r2SCAN+rVV10 gives CeBa$_{3}$S$_{7}$ in Imm2, No. 44 a calculated band gap of 1.19 eV.
r2SCAN+U predicts that NiCs$_{3}$Cl$_{5}$ in P2$_{1}$/m, No. 11 has a density of 3.67 g/cm³ and an energy above competing phases of 25 meV/atom.
r2SCAN gives 1T-ZrS2 in P-3m1 a net magnetic moment of 0.00 μB/atom.
PBE gives MoCoTeO$_{6}$ in P2$_{1}$2$_{1}$2, No. 18 a net magnetic moment of 0.00 μB/atom.
r2SCAN+U predicts that scheelite-type strontium molybdate has a formation energy of -2.68 eV/atom. Experiment gives SrMoO4 (I41/a) a formation enthalpy of -1561.1 kJ/mol (298 K).
r2SCAN gives Pd$_{2}$K$_{3}$CsH$_{4}$ in P4/mmm, No. 123 (gap: HSE06, wavelength: 589, thickness: 500) a calculated Kane energy of the transition across the least direct gap of 0.00 eV.
r2SCAN+rVV10 gives TcLaSrN$_{4}$ in Pnma, No. 62 a volume of 15.6 Å³/atom.
r2SCAN predicts that MnCa$_{4}$O$_{5}$ in R-3m, No. 166 has a formation energy of -2.93 eV/atom.
r2SCAN predicts that Cr$_{3}$Mg$_{2}$YS$_{8}$ in R-3m, No. 166 has a formation energy of -1.43 eV/atom.
r2SCAN predicts that Al$_{2}$Lu$_{5}$GdC$_{2}$ in P4/mmm, No. 123 has a bulk modulus of 91 GPa.
r2SCAN gives GaCoMn$_{2}$ in R-3m, No. 166 a formation energy of -0.16 eV/atom.
r2SCAN gives SrBi2O6 in P-31m a formation energy of -1.49 eV/atom.